- ZrTeSe, 2D form: RPBE (remark: doubtful: it includes the strain energy of another functional's geometry) enthalpy of mixing from the two-dimensional end members ZrTe₂ and ZrSe₂ of the same structure type 9.092 meV/atom